Computed values

Task: estimate the DFT (PBE) result for SnSi₄C₅ in R3m, No. 160 (uniaxial strain ∥ [0001]: +0.8%).
Answer: hole effective mass (harmonic mean over directions) 0.602 m₀, total energy per atom referenced to zero strain 1.031 meV per atom and stress along the uniaxial loading direction (positive for tension) 3.645 GPa

Task: estimate the DFT (LDA) result for ScBN₂ in R3, No. 146.
Answer: hole effective mass (harmonic mean over directions) 1.634 m₀

Q: What does DFT (PBE) give for T2-MgAl2C2 in P-3m1?
A: The hole effective mass (harmonic mean over directions) is 0.611 m₀.

Q: What does DFT (r2SCAN) give for SnGeSi10 in Cm?
A: The hole effective mass (harmonic mean over directions) is 0.208 m₀.

Task: estimate the DFT (PBE) result for Ba₃SrNb₂O₉ in P-3m1, No. 164 (+1.5% equibiaxial strain in (0001)) (remark: doubtful).
Answer: hole effective mass (harmonic mean over directions) 1.756 m₀

Task: estimate the DFT (PBEsol) result for Ba2YTaF12 in C222 (remark: doubtful: the differences between the cells may be largely numerical noise or rounding).
Answer: hole effective mass (harmonic mean over directions) 5.896 m₀

Task: estimate the DFT (PBE) result for ScInAl₂N₄ in Pm, No. 6 (uniaxial strain ∥ [010]: +3.6%) (remark: doubtful).
Answer: hole effective mass (harmonic mean over directions) 1.173 m₀

Task: estimate the PBEsol+D3 result for Mg₄Se₃Te in P3m1, No. 156.
Answer: hole effective mass (harmonic mean over directions) 0.466 m₀

Task: estimate the GFN1-xTB (tight binding) result for marshite (cuprous iodide) (+1% equibiaxial strain in (111)).
Answer: hole effective mass (harmonic mean over directions) 0.866 m₀, total energy per atom referenced to zero strain 1.673 meV per atom and avg. in-plane stress (+ = tension) 0.886 GPa
As measured, unstrained CuI (γ, F-43m) has a hole mass of 1.4 m_e.

Task: estimate the GFN1-xTB (tight binding) result for Ge₃Si₇ in R3m, No. 160 (+1.6% biaxial strain parallel to (010), zero out-of-plane strain).
Answer: hole effective mass (harmonic mean over directions) 0.211 m₀, total energy per atom referenced to zero strain 6.543 meV per atom and avg. in-plane stress (+ = tension) 2.767 GPa

Q: What does DFT (PBEsol) give for MgHgZn₂Te₄ in P-4m2, No. 115 (-2.25% uniaxial deformation along [100], cell otherwise fixed)?
A: The hole effective mass (harmonic mean over directions) is 0.164 m₀.

Task: estimate the DFT (r2SCAN) result for a sheet of CdSeMoO₆ (in-plane ε_xx = ε_yy = -3%) (remark: doubtful).
Answer: hole effective mass (harmonic mean over directions) 3.539 m₀